DFT (r2SCAN) run on SrPd3Si5 (Pmmn) finished: net spin moment = 0.00 μB/atom
DFT (r2SCAN) run on Mo4Ir5Ge (P2/m), no spin finished: volume = 14.7 Å³/atom
hybrid DFT (HSE06) run on Ca4VO5 (C2/m) finished: calculated band gap E_g = 3.20 eV
r2SCAN+U run on Gd2Ni2O5 (P-1) finished: saturation magnetization = 0.00 T, lowest energy among non-FM spin configurations, referenced to FM = -48 meV per magnetic atom
AFQMC on the volume (with the RPA's size correction) run on ordered Mg2Ge0.25Si0.75O4 (P-4m2) finished: AFQMC atomic volume = 9.57 Å³/atom, auxiliary-field quantum Monte Carlo correction to the volume = 0.5 %, B_AFQMC = 204 GPa
r2SCAN+rVV10 run on In2SbSe5 (C2/m) finished: theoretical density = 5.44 g/cc, E_hull (compound itself excluded from the hull) = 103 meV/atom, energy of cohesion = 3.11 eV atom⁻¹, total density of states (TDOS) at E_F = 0.15 per eV per atom
DFT (r2SCAN) run on magnesium orthotitanate (P1) finished: net spin moment = 0.00 μB/atom
DFT (r2SCAN) run on Pt5Ge (C2/m) finished: net spin moment = 0.00 μB/atom
r2SCAN+rVV10 run on Cr2RuS5 (C2/c) finished: site magnetic moment (max.) = 2.51 μB, saturation magnetization = 0.00 T, magnitude of the spin polarisation P at the Fermi energy = 0.00 %, lowest energy among non-FM spin configurations, referenced to FM = -21 meV per magnetic atom
hybrid DFT (HSE06) run on NiAs-type vanadium monotelluride finished: calculated smallest direct band-gap energy E_g,dir = 1.36 eV, theoretical density = 6.38 g/cc, E_hull (compound itself excluded from the hull) = -155 meV/atom
r2SCAN+rVV10 run on IrV2O7 (P21/c) finished: net spin moment = 0.00 μB/atom
spin-polarised G0W0 from HSE06 run on Fe6GeO8 (R-3), start: HSE06 finished: HSE06+G0W0 offset of the lowest empty d level above the conduction band minimum = 1.04 eV
r2SCAN+rVV10 run on Al2ZrS5 (Cmcm) finished: calculated band gap E_g = 0.81 eV
r2SCAN+U run on Fe2GaCrO6 (Cm) finished: energy lowering from the most stable collinear to a spiral spin structure = 5.8 meV per magnetic atom, spin-spiral rotation angle per unit length = 296 ° per nm, modulation period of the spiral spin structure = 12 angstrom, angular deviation δθ from collinearity for the nearest twisted spin pair in the magnetic spiral = 90 °
r2SCAN+U run on TlNiInI6 (P21/c) finished: heat of formation = -0.55 eV atom⁻¹
DFT (r2SCAN) run on LiAg2F6 (P3) finished: heat of formation = -1.65 eV atom⁻¹
DFT (r2SCAN) run on β-NaFeO2-type magnesium silicon nitride (100) surface finished: surface energy γ = 2.10 J m⁻²
r2SCAN+rVV10 run on NiIn2Sb3 (C2/c) finished: theoretical density = 7.39 g/cc, E_hull (compound itself excluded from the hull) = 98 meV/atom, energy of cohesion = 3.22 eV atom⁻¹, total density of states (TDOS) at E_F = 0.10 per eV per atom
DFT (r2SCAN) run on Sc3Sn (P63/mmc) finished: theoretical density = 4.62 g/cc, E_hull (compound itself excluded from the hull) = -8 meV/atom, energy of cohesion = 4.33 eV atom⁻¹, total density of states (TDOS) at E_F = 0.48 per eV per atom
r2SCAN+U run on NiAl3O6 (P1) finished: heat of formation = -2.75 eV atom⁻¹
r2SCAN+rVV10 run on AgMo2AsS3 (Pm) finished: bulk modulus B = 56 GPa
r2SCAN+U run on TiRuO3 (R3c) finished: theoretical density = 6.37 g/cc
r2SCAN+U run on Mn2FeOsO6 (10-17) surface (R3) (remark: may be polar) finished: surface energy γ = 1.14 J m⁻²
DFT (r2SCAN) run on Fe5Si3 (Pbam), (201) surface finished: work function Φ = 4.72 eV
DFT (r2SCAN) run on LiTaO2 (R3m) finished: heat of formation = -2.53 eV atom⁻¹
hybrid DFT (HSE06) run on PdGeS3 (C2/m) finished: calculated band gap E_g = 2.17 eV
r2SCAN+rVV10 run on Cs2Ag2PaTe4 (010) surface (C222) (remark: may be polar) finished: surface energy γ = 0.56 J m⁻²
DFT (r2SCAN) run on RuCu3Si3 (P-1) finished: theoretical density = 6.95 g/cc, E_hull (compound itself excluded from the hull) = 80 meV/atom, energy of cohesion = 4.77 eV atom⁻¹, total density of states (TDOS) at E_F = 0.21 per eV per atom
DFT (r2SCAN) run on Ag2CdGeO4 (C2/m) finished: heat of formation = -1.05 eV atom⁻¹
r2SCAN+rVV10 run on InReS3 (P-1) finished: volume = 21.6 Å³/atom
PBEsol+DMFT at 600 K with a fixed double counting run on YFe2SiC (Cmcm), double counting: fixed, bands: pbesol, kelvin: 600 finished: magnetic-ion share of the DMFT DOS at the gap edge where that share is smaller (0 if gapless or if a wide band sets the gap) = 0.00 %
r2SCAN with spin-orbit coupling, self-consistent run on Fe3Pd2Pt (P4/mmm) finished: MAE per unit volume K in r2SCAN with self-consistent spin-orbit coupling = 3.45 MJ/m³, MAE per magnetic atom (r2SCAN, self-consistent) = 0.593 meV